With DFT-LDA, we obtain for a neutral Sr vacancy (7-fold site) in Sr2PtI in P21/m (32-atom cell) a density of states N(E) averaged over approximately EF ± 0.4 eV of 0.341 states/eV per atom.
With r2SCAN+rVV10, we obtain for Zn substituting for Ni (next to 4 Ni and 8 Pt) in NiPt in C2/m (1 in 16) a density of states N(E) averaged over approximately EF ± 0.4 eV of 0.958 states/eV per atom, a near-EF spin polarization of -50.04 %, a total spin moment ms of the cell of 17.17 μB and a maximum spin magnetic moment on a single atom of 1.024 μB.
With HSE06 hybrid DFT, we obtain for Co4Pt5Ni intermetallic in P4/mmm a density of states N(E) averaged over approximately EF ± 0.4 eV of 0.415 states/eV per atom, a near-EF spin polarization of -46.68 % and a maximum spin magnetic moment on a single atom of 2.397 μB.
With r2SCAN+SOC, we obtain for Rb substituting for Ba in BaPt3Cu2 in P6/mmm (1 in 6) a density of states N(E) averaged over approximately EF ± 0.4 eV of 0.542 states/eV per atom.
Calculations on Zr3C2S in P63/mmc with AM05 yield a density of states N(E) averaged over approximately EF ± 0.4 eV of 0.212 states/eV per atom.
With HSE06 hybrid DFT, we obtain for the neutral Si vacancy in Hf3C2Si in P63/mmc (supercell of 36 atoms) a density of states N(E) averaged over approximately EF ± 0.4 eV of 0.227 states/eV per atom.
Calculations on Bi on the Sn site in A15 Mo3Sn in Pm-3n (1/8 substitution) with r2SCAN meta-GGA yield a density of states N(E) averaged over approximately EF ± 0.4 eV of 0.564 states/eV per atom.
Calculations on lanthanum germanide (LaGe) in P21/m with r2SCAN+D3(BJ) yield a density of states N(E) averaged over approximately EF ± 0.4 eV of 0.736 states/eV per atom.
Calculations on TiAu8 intermetallic in I4/mmm with HSE06 hybrid DFT yield a density of states N(E) averaged over approximately EF ± 0.4 eV of 0.493 states/eV per atom.
With HISS, we obtain for La on the Ca site in Ca2Pd4Ge3Si in C222 (1/6 substitution) a density of states N(E) averaged over approximately EF ± 0.4 eV of 0.333 states/eV per atom.
Calculations on a neutral Pd vacancy (site 3 of 4) in Sr3YPd8 in Cm (36-atom cell) with rev-vdW-DF2 yield a density of states N(E) averaged over approximately EF ± 0.4 eV of 0.524 states/eV per atom.
Calculations on Sb on the Sn site in La5AuSn2 intermetallic in Pbam (x_Sb = 12.5%) with r2SCAN meta-GGA yield a density of states N(E) averaged over approximately EF ± 0.4 eV of 0.929 states/eV per atom.